{"compound": "Pb3Sn2S2Se3", "space_group": "R3m", "system": "(11-20) surface, 4.2 Å film", "method": "PET-MAD-S 1.6 (machine-learned potential)", "surface energy per unit area [J m-2]": 0.18}